{"compound": "shorted MIM capacitor with a wurtzite Al0.67Sc0.33N(0001) dielectric and Al(111) electrodes", "system": "8 cation planes thick, ordered alloy with zigzag chains of the rarer cation, fcc Al strained to fit the film, abrupt single-domain model, with 1/3 N added for each outermost cation at its top interface, polarized away from the top interface", "method": "PBEsol on r2SCAN+rVV10 geometries", "remark": "not checked against measurements; an electrode reconstructed; an electrode reconstructed in the reference capacitor; includes any change in the interface's reconstruction", "energy relative to the stoichiometric interface (N2 reference at 0 K, uncorrected) [eV per N added]": -2.43}